Computed values

When SrCuAg (P-6m2) is calculated with DFT-r2SCAN, the average QTAIM atomic volume of Sr is 20.2 Å^3, the average QTAIM atomic volume of Cu is 23.7 Å^3 and the average QTAIM atomic volume of Ag is 29.2 Å^3.
We ran r²SCAN+rVV10 on Sb2Te3 (C2/m) and found that its average QTAIM atomic volume of Sb is 26.4 Å^3 and its average QTAIM atomic volume of Te is 37.9 Å^3.
When BaIn2HfF8 (P2/m) is calculated with DFT-r2SCAN, the average QTAIM atomic volume of Ba is 25.4 Å^3, the average QTAIM atomic volume of In is 29.9 Å^3, the average QTAIM atomic volume of Hf is 9.8 Å^3 and the average QTAIM atomic volume of F is 16.0 Å^3.
We ran r²SCAN+rVV10 on Tl4BiBr7 (C2/m) and found that its average QTAIM atomic volume of Tl is 33.0 Å^3, its average QTAIM atomic volume of Bi is 21.1 Å^3 and its average QTAIM atomic volume of Br is 37.1 Å^3.
We ran DFT-r2SCAN on orthorhombic V2RuGe (Ama2) and found that its average QTAIM atomic volume of V is 10.3 Å^3, its average QTAIM atomic volume of Ru is 16.9 Å^3 and its average QTAIM atomic volume of Ge is 15.5 Å^3.
When monoclinic MgMnSb2S4Br2 (C2/m) is calculated with r²SCAN+rVV10, the average QTAIM atomic volume of Mg is 5.8 Å^3, the average QTAIM atomic volume of Mn is 11.7 Å^3, the average QTAIM atomic volume of Sb is 21.6 Å^3, the average QTAIM atomic volume of S is 25.5 Å^3 and the average QTAIM atomic volume of Br is 33.7 Å^3.
We ran DFT-r2SCAN on tetragonal Mg3MoPt12 (P4/mmm) and found that its average QTAIM atomic volume of Mg is 4.9 Å^3, its average QTAIM atomic volume of Mo is 12.0 Å^3 and its average QTAIM atomic volume of Pt is 18.0 Å^3.
We ran DFT-r2SCAN on monoclinic RbNb(AsO4)2 (C2/m) and found that its average QTAIM atomic volume of Rb is 27.6 Å^3, its average QTAIM atomic volume of Nb is 8.8 Å^3, its average QTAIM atomic volume of As is 8.2 Å^3 and its average QTAIM atomic volume of O is 17.2 Å^3.
When monoclinic Ba2Ca3Rh2 (C2/m) is calculated with DFT-r2SCAN, the average QTAIM atomic volume of Ba is 35.5 Å^3, the average QTAIM atomic volume of Ca is 22.3 Å^3 and the average QTAIM atomic volume of Rh is 45.0 Å^3.
We ran r²SCAN+rVV10 on monoclinic C4H3BrN2 (P21/c) and found that its average QTAIM atomic volume of C is 9.0 Å^3, its average QTAIM atomic volume of H is 6.1 Å^3, its average QTAIM atomic volume of N is 15.6 Å^3 and its average QTAIM atomic volume of Br is 33.8 Å^3.
We ran r²SCAN+rVV10 on monoclinic CdAsCl (P21/m) and found that its average QTAIM atomic volume of Cd is 20.9 Å^3, its average QTAIM atomic volume of As is 26.5 Å^3 and its average QTAIM atomic volume of Cl is 26.3 Å^3.
When RbVO(PO4) (P212121) is calculated with r²SCAN+U, the average QTAIM atomic volume of Rb is 25.7 Å^3, the average QTAIM atomic volume of V is 8.3 Å^3, the average QTAIM atomic volume of P is 2.9 Å^3 and the average QTAIM atomic volume of O is 17.4 Å^3.
We ran DFT-r2SCAN on VMnP (Pnma) and found that its average QTAIM atomic volume of V is 9.8 Å^3, its average QTAIM atomic volume of Mn is 10.3 Å^3 and its average QTAIM atomic volume of P is 15.8 Å^3.
When tetragonal Ni5Zn4Ga (P4/mmm) is calculated with DFT-r2SCAN, the average QTAIM atomic volume of Ni is 12.0 Å^3, the average QTAIM atomic volume of Zn is 11.2 Å^3 and the average QTAIM atomic volume of Ga is 11.5 Å^3.
We ran r²SCAN+rVV10 on hexagonal CsGdS2 (P63/mmc) and found that its average QTAIM atomic volume of Cs is 35.3 Å^3, its average QTAIM atomic volume of Gd is 17.0 Å^3 and its average QTAIM atomic volume of S is 32.3 Å^3.
We ran DFT-r2SCAN on orthorhombic NbPd6Cu5 (Cmmm) and found that its average QTAIM atomic volume of Nb is 12.3 Å^3, its average QTAIM atomic volume of Pd is 15.9 Å^3 and its average QTAIM atomic volume of Cu is 11.4 Å^3.